Simulation summary

CsRbSn₂O₃ in R3̄m (sheared by +3.6% between the [11̄00] and [0001] axes) was studied in DFT (LDA), where its orientationally averaged effective hole mass (harmonic average) equals 0.163 mₑ, its strain-induced change in total energy equals 1.619 meV per atom and its τ equals 0.637 GPa.
Cu3Se2 in R32 (on the lattice of Pd3Se2) was studied in HSEsol, where its density of states N(E) averaged over approximately E_F ± 0.2 eV equals 0.776 states/eV per atom.
Within DFT-r2SCAN, PbO₂ in Pnma ((010)-plane biaxial strain: +1.5%, cell clamped out of plane) is found to have a mean biaxial stress (tension positive) of 3.300 GPa.
MnAsS₄ in C2/m (two-up, one-down spin sequence) was studied in r2SCAN+rVV10, where its maximum site-projected spin moment equals 2.813 Bohr magnetons and its relative total energy (ferromagnetic start = 0) equals 42.70 meV per Mn atom.
Within SCAN, NbMoNi₃Al₃ in Pmm2 is found to have a density of states N(E) averaged over approximately E_F ± 0.2 eV of 0.770 states/eV per atom.
Within DFT-PBEsol, half-Heusler HfPtPb is found to have a lowest zone-center optical phonon frequency (negative if imaginary) of 131.2 1/cm and a refractive index difference n_e − n_o of 0.000.
Ba₂IrCoCd₄ in Amm2 was studied in SevenNet-l3i5 (machine-learned potential) (remark: without LO-TO splitting), where its highest Γ-point phonon frequency equals 153 1/cm.
Within LDA+U, U₂O₂Cl₅ in Cmmm (remark: doubtful) is found to have a density of states N(E) averaged over approximately E_F ± 0.2 eV of 0.494 states/eV per atom and a spin polarization near the Fermi level of 100 %.
Sb₂Te₂Se in Immm was studied in DFT-PBEsol (remark: doubtful), where its refractive index at a wavelength of 589 nm equals 3.615.
Within DFT-PBEsol, CrFe₃PtNi in Pm (remark: doubtful) is found to have a mean distance between the chromium site and the 13 closest atoms of 2.589 angstrom.
AgNCO in Cmcm (P = 8 GPa) was studied in N12-SX, where its calculated E_g^dir equals 2.600 eV.
Within HSE12, BaBiS3 in Pm-3m is found to have a Poisson's ratio (Hill) of 0.278, a speed of sound (longitudinal, polycrystalline) of 4.327 km/s, an aggregate shear-wave velocity V_S of 2.399 km/s and a Debye temperature (elastic) of 262.5 K.
K2NaP in P63/mmc was studied in DFT (LDA), where its calculated E_g^dir equals 0.357 eV.
Ti₂Ni₃Si₄ in P3̄m1 was studied in DFT-r2SCAN, where its formation enthalpy equals -0.40 eV per atom.
Within DFT-PBEsol, NiMoO₄ in Cmcm (AFM ↑↑↓↓) is found to have a mean NN distance of 1.807 angstrom.
MoVPt₂Te₈ in P2 was studied in r2SCAN+rVV10 (remark: doubtful), where its formation enthalpy equals -0.34 eV per atom.